Calculated properties

r²SCAN predicts that β-Ga2O3 (C2/m) with Ti on 8.33% of the Ga sites (3.2×10²¹ cm⁻³) (periodic array of neutral dopants, site beside 6 O, at the undoped r2SCAN lattice, site symmetry m) (remark: not checked against measurements) has an average first-shell distance around titanium of 2.046 Å, a shortest nearest-neighbour bond length at the titanium atom of 1.951 Å, a largest first-shell Ti–neighbor separation of 2.135 Å, a Ti off-centering distance of 0.02 Å, a spin magnetic moment per dopant atom of 0.98 Bohr magnetons and a mean radius R1 of the replaced atom's first coordination shell in the dopant-free host of 1.998 Å.